First-principles data

r2SCAN+rVV10 gives LaPt2Al3 (P6/mmm, #191) an electric field gradient V_zz at the Al site of -1.94 10²¹ V/m², an EFG asymmetry parameter η at Al of 0.38 and a max. ν_NQR(²⁷Al) of 2.01 MHz.

r2SCAN+rVV10 gives LaZnAl (Imma) an electric field gradient V_zz at the Al site of 2.01 10²¹ V/m², an EFG asymmetry parameter η at Al of 0.22 and a max. ν_NQR(²⁷Al) of 2.11 MHz.